rSCAN gives AlTa [P4/mmm] (-1% uniaxial strain along [001]) a density of states within about 0.2 eV of the Fermi energy of 0.397 states/eV per atom, an E(ε) − E(0) of 1.067 meV atom⁻¹ and a uniaxial normal stress (compression negative) of -1.547 GPa.
LAK gives mitrofanovite Pt3Te4 [R-3m] a density of states within about 0.2 eV of the Fermi energy of 0.301 states/eV per atom.
PBE predicts that C15 MgZn2 [Fd-3m] (-1% biaxial strain in the (001) plane) has a density of states within about 0.2 eV of the Fermi energy of 0.234 states/eV per atom, an E(ε) − E(0) of 1.736 meV atom⁻¹ and a direction-averaged in-plane stress σip (positive for tension) of -1.518 GPa.
LDA gives Si2TiZr [Pmc2_1] (+2% uniaxial strain along [100]) a density of states within about 0.2 eV of the Fermi energy of 0.282 states/eV per atom, an E(ε) − E(0) of 3.887 meV atom⁻¹ and a uniaxial normal stress (compression negative) of 4.135 GPa.
TPSS gives γ-TiH [P42/mmc] (+2.4% biaxial strain in the (001) plane, other dimensions held) a density of states within about 0.2 eV of the Fermi energy of 0.567 states/eV per atom and an average vF of 2.556 10⁵ m/s.
BLYP gives Pt2GeSi [P4/mmm] (at 8 GPa) a density of states within about 0.2 eV of the Fermi energy of 0.516 states/eV per atom and an average vF of 6.351 10⁵ m/s.
PBE predicts that tetragonal As2BaFe2 (+1.6% uniaxial strain along [001]) has a density of states within about 0.2 eV of the Fermi energy of 0.738 states/eV per atom, an E(ε) − E(0) of 0.911 meV atom⁻¹ and a uniaxial normal stress (compression negative) of 0.838 GPa.
PBE gives a 2D sheet of Fe2PSbSe6 a density of states within about 0.2 eV of the Fermi energy of 0.834 states/eV per atom, a spin polarization around the Fermi energy of -78.28 % and a largest atomic spin magnetic moment of 0.823 μ_B.
PBEsol gives AuNaTe [Cmcm] (on the lattice of CuAuTe) (remark: doubtful) a density of states within about 0.2 eV of the Fermi energy of 0.304 states/eV per atom.
PBE gives ZrGa2-type Al2Ti (+2% uniaxial strain along [010]) a density of states within about 0.2 eV of the Fermi energy of 0.457 states/eV per atom, an E(ε) − E(0) of 3.479 meV atom⁻¹ and a uniaxial normal stress (compression negative) of 3.506 GPa.
PW91 gives WSnS2Se2 [P3m1] a density of states within about 0.2 eV of the Fermi energy of 0.236 states/eV per atom.
SCAN gives PdAu3In [P3m1] a density of states within about 0.2 eV of the Fermi energy of 0.347 states/eV per atom.
PBEsol predicts that CGePb6 [Cm] has a density of states within about 0.2 eV of the Fermi energy of 0.401 states/eV per atom.
PBE gives CGaTa2 MAX phase [P6_3/mmc] (-1% uniaxial strain along [0001]) a density of states within about 0.2 eV of the Fermi energy of 0.401 states/eV per atom, an E(ε) − E(0) of 1.021 meV atom⁻¹ and a uniaxial normal stress (compression negative) of -1.959 GPa.
PBE+D3 gives In2PSb [R3m] (remark: doubtful) a density of states within about 0.2 eV of the Fermi energy of 0.059 states/eV per atom.
PBE gives Co2NiSi6 [I4/mmm] (-1% biaxial strain in the (100) plane) a density of states within about 0.2 eV of the Fermi energy of 0.245 states/eV per atom, an E(ε) − E(0) of 2.814 meV atom⁻¹ and a direction-averaged in-plane stress σip (positive for tension) of -3.304 GPa.